{"compound": "CAsOF7", "space_group": "P1", "method": "r²SCAN+rVV10", "magnetic moment per atom [μB per atom]": 0.00}